Computed values

Lu15CuTi7WO40 in P1 was studied in r2SCANh, where its calculated band-gap energy equals 1.95 eV.
Within HSE06, Li2BiTaO6 in R3 is found to have a calculated band-gap energy of 2.94 eV.